According to GGA-PBEsol, Ag₂CrO₂(101̄0) surface (space group P3̄m1) (10.1 Å film) has a density of states N(E) averaged over approximately EF ± 0.2 eV of 0.309 states/eV per atom, a spin polarisation near the Fermi level of 72.77 % and a max. atomic spin moment ms of 2.357 μ_B. According to rVV10, Pd5BiSe2 (space group I4/mmm) has a density of states N(E) averaged over approximately EF ± 0.2 eV of 0.566 states/eV per atom, a Voigt–Reuss–Hill shear modulus of 14.99 GPa, a Young's modulus (Voigt–Reuss–Hill average) of 40.64 GPa, an elastic tensor component C11 of 80.82 GPa, an elastic tensor component C12 of 26.51 GPa and an elastic tensor component C13 of 40.83 GPa. According to HSE06+D3(BJ), neutral Ga_In (site 5 of 5) in In₅Ga₃Te₂Se₆ (space group P3m1) (48-atom cell) has a calculated width of the largest electronic gap close to EF of 0.722 eV and a calculated energy gap between occupied and unoccupied states of 0.722 eV. According to GGA-PBEsol, Sr substituting for Cs in CsKZnSn (space group P21/m) (1 in 8) has a lattice parameter along the a axis of 6.477 Å, a lattice parameter b of 6.206 Å, a c of 7.584 Å, an average nearest-neighbor distance at the 14-coordinate dopant site of 3.904 Å and a relative change in mean atomic volume of -2.858 %. According to HSE03, Rh₂Pd₃ (space group R3̄m) has a calculated band gap Eg of 0.00 eV. At the rVV10 level, Sb₂AsSe₂ (space group C2/m) shows a density of states N(E) averaged over approximately EF ± 0.2 eV of 0.040 states/eV per atom. According to MS-PBEl, a (010) film of Au3In2Sn (about 8 Å thick (on the ordered crystal's own axes)) has a WF of 3.90 eV. According to HSE, the (110) surface of NbNiSn (space group F-43m) (12.6 Å film) (remark: doubtful: it includes the strain energy of another functional's geometry) has a γ_surf of 1.52 J/m². At the r²SCAN level, Na_K in RbKMg₂H₆ (space group P4/mmm) (1 in 4) shows a lattice parameter along the a axis of 4.028 Å, a c of 8.056 Å, an average nearest-neighbor distance at the 12-coordinate dopant site of 2.793 Å and a relative change in mean atomic volume of -1.321 %. At the GGA-PBEsol level, neutral Vac_Ta (next to 2 Al, 6 Ta and 6 W) in Ta₆W₅Al (space group C2/m) (24-atom cell) shows a density of states N(E) averaged over approximately EF ± 0.4 eV of 0.744 states/eV per atom. According to r²SCAN, neutral Vac_Ga (next to 6 Ag, 5 Ga and 1 Zn) in Ag₆ZnGa₅ (space group C2/m) (36-atom cell) has a density of states N(E) averaged over approximately EF ± 0.4 eV of 0.307 states/eV per atom. According to GGA-PBEsol, S_Te (site 2 of 5) in WMo₃Se₃Te₅ (space group P1) (1 in 10) (remark: doubtful: it includes the strain energy of another functional's geometry) has a ΔE_sub of -1.23 eV. At the HISS level, Np₂Se₅ (space group P4₂/nmc) shows a max. atomic spin moment ms of 2.996 μ_B. According to mBEEF, neutral Ge_N in Ta₃GeN (space group Cmcm) (30-atom cell) has a density of states N(E) averaged over approximately EF ± 0.4 eV of 0.423 states/eV per atom. At the HSE level, Ca₄PbTe₅(100) surface (space group I4/mmm) (9.0 Å film) shows an EA of 3.08 eV. According to HSE06+D3, a 2D slab of Zr₄S₇Se (space group Cm) (2 layers) has an energy of cleavage of 0.24 J/m². According to HSE, Ir substituting for Zn in ilmenite-type ZnGeO3 (space group R-3) (1 in 8) has a calculated energy gap between occupied and unoccupied states of 0.000 eV. According to v2-sregTM, Bi_Pb in NaPbIrH₆ (space group F4̄3m) (1 in 4) has a calculated width of the largest electronic gap close to EF of 2.083 eV and a calculated energy gap between occupied and unoccupied states of 0.000 eV. According to vdW-DF-cx, a 2D slab of MoReS₃Te (space group Pmn2₁) (4 layers) (remark: doubtful) has a WF of 4.41 eV. At the GGA-PBEsol level, Mg_W in WAl₅ (space group P6₃22) (1 in 8) shows a density of states N(E) averaged over approximately EF ± 0.4 eV of 0.271 states/eV per atom. At the HSE level, Sc_Ba in double perovskite Ba₂MgTeO₆ (1 in 8) shows a calculated width of the largest electronic gap close to EF of 3.200 eV and a calculated energy gap between occupied and unoccupied states of 0.000 eV. According to GGA-PBEsol, neutral Vac_Cu in CaAu₁₀Cu₂ (space group P1̄) (26-atom cell) has a density of states N(E) averaged over approximately EF ± 0.4 eV of 0.292 states/eV per atom. According to SevenNet-l3i5 (machine-learned potential), K_Ca (6-fold site) in Ca₄PdO₆ (space group R3̄c) (1 in 16) has a ΔE_sub of 4.36 eV. According to r²SCAN, Al_In (site 2 of 5) in In₅GaP₄Sb₂ (space group Cm) (1 in 15) has a lattice parameter along the a axis of 15.85 Å, a lattice parameter b of 4.235 Å, a c of 10.16 Å, an average nearest-neighbor distance at the 4-coordinate dopant site of 2.557 Å and a relative change in mean atomic volume of -1.132 %.